First-principles data

With PET-OMAD-S (machine-learned potential), we obtain for barium yttrium lithium selenide (BaYLiSe<sub>3</sub>) (P2<sub>1</sub>/m, monoclinic) a formation energy from the elements of -1.83 eV per atom.
Calculations on ordered PbS<sub>0.25</sub>Se<sub>0.75</sub> (Pmm2, orthorhombic) with r²SCAN+rVV10 yield a formation energy from the elements of -0.68 eV per atom.
With MACE-MPA-0 (machine-learned potential), we obtain for yttrium platinum silicide (YPt<sub>2</sub>Si) (Pnma, orthorhombic) a formation energy from the elements of -1.18 eV per atom.
In experiments on MgMoO4 (C2/m), the formation enthalpy is -329.9 kcal/mol (298 K). With r²SCAN+D3(BJ)-ATM, we obtain for wolframite-type magnesium molybdate (P2/c, monoclinic) a formation energy from the elements of -2.50 eV per atom.
Calculations on NbV3Ir4 (I4/mmm) with PET-OMAD-S (machine-learned potential) yield a formation energy from the elements of -0.47 eV per atom.
With r2SCAN meta-GGA, we obtain for SrLa2 (I4/mmm) a formation energy from the elements of 0.07 eV per atom.
With DFT (PBEsol), we obtain for Ti2WCu (P4/mmm) a formation energy from the elements of -0.08 eV per atom.
With DFT-LDA, we obtain for ZrNb4VIr2 (P-4m2) (remark: doubtful: it includes the strain energy of another functional's geometry) a formation energy from the elements of -0.39 eV per atom.
Calculations on the Sc-Rh-Pt-Zn compound ScRhPtZn (F-43m, cubic) with r2SCAN meta-GGA yield a formation energy from the elements of -0.94 eV per atom.
Calculations on Zr4Mo3WSi4 (C2/m) with DFT (PBEsol) yield a formation energy from the elements of -0.68 eV per atom.
With HSE06 hybrid DFT, we obtain for Sr3PtGa3Ge2 (P-62m) (remark: doubtful: it includes the strain energy of another functional's geometry) a formation energy from the elements of -0.61 eV per atom.
With optB88-vdW, we obtain for Zn3HgGe2Te8 (C2) (remark: doubtful: it includes the strain energy of another functional's geometry) a formation energy from the elements of -0.19 eV per atom.
Calculations on YSc3BiTe3 (Amm2) with r2SCAN meta-GGA yield a formation energy from the elements of -1.24 eV per atom.
Calculations on ordered ZnSiP<sub>0.5</sub>Sb<sub>1.5</sub> (C2, monoclinic) with HSE06 hybrid DFT yield a formation energy from the elements of -0.09 eV per atom.
Calculations on calcium scandium selenide (CaScSe<sub>2</sub>) (P4/mmm, tetragonal) with WC (remark: doubtful: it includes the strain energy of another functional's geometry) yield a formation energy from the elements of -1.79 eV per atom.
With DFT (PBEsol), we obtain for ordered Hf<sub>0.5</sub>Ti<sub>0.5</sub>As<sub>0.5</sub>P<sub>0.5</sub> (P-6m2, hexagonal) a formation energy from the elements of -1.22 eV per atom.
Calculations on ordered Cd<sub>0.75</sub>Hg<sub>0.25</sub>Se (Pmc2<sub>1</sub>, orthorhombic) with r2SCAN meta-GGA yield a formation energy from the elements of -0.63 eV per atom.
Calculations on zirconium tin oxide (ZrSnO<sub>4</sub>) (I4<sub>1</sub>/a, tetragonal) with MACE-MPA-0 (machine-learned potential) yield a formation energy from the elements of -2.60 eV per atom.
With r²SCAN+rVV10, we obtain for Pt5Ni4Cu (P4/mmm) a formation energy from the elements of -0.13 eV per atom.
With DFT (PBEsol), we obtain for hafnium tin nitride (Hf<sub>2</sub>SnN<sub>4</sub>) (Cmcm, orthorhombic) a formation energy from the elements of -1.05 eV per atom.
With TM, we obtain for a free-standing 2D crystal of cobalt iodide (CoI<sub>3</sub>) (R-3, rhombohedral) (1L) (remark: doubtful: it includes the strain energy of another functional's geometry) a formation energy from the elements of -0.40 eV per atom.
Calculations on NbVC (Pnma) with BLYP (remark: doubtful: it includes the strain energy of another functional's geometry) yield a formation energy from the elements of -0.47 eV per atom.
Calculations on Mn3Cr2Fe3Co3Si5 (R3m) with MACE-MPA-0 (machine-learned potential) yield a formation energy from the elements of -0.37 eV per atom.
Calculations on silver indium tin selenide (AgInSnSe<sub>4</sub>) (Imma, orthorhombic) with DFT (PBEsol) yield a formation energy from the elements of -0.36 eV per atom.